DFT results

* tetragonal ordered ZnS₀.₅Te₀.₅ (#115), (110) biaxial strain, ε∥ = -2.25%, ε⊥ = 0: PET-OMAD-S (machine-learned potential) (remark: without LO-TO splitting) highest phonon wavenumber at q = 0 (without LO–TO splitting) 290 cm-1
* orthorhombic NbW (#65), +1.5% axial strain along [010] at fixed cross-section: PBEsol (remark: without LO-TO splitting) highest phonon wavenumber at q = 0 (without LO–TO splitting) 230 cm-1